First-principles data

compound & symmetry & case & method & remark & result \\
\hline
Rb2Cs2OBr2 & #139 & neutral vacancy on the Br sublattice, supercell size: 35 atoms & r2SCAN50 & doubtful & calculated largest spacing between adjacent energy levels near the Fermi level 2.146 eV \\
AlZnY2(110) surface & #123 & 10.0 Å thick film & DFT-r2SCAN & - & near-Fermi-level density of states (DOS, window half-width ≈ 0.2 eV) 0.849 states/eV per atom \\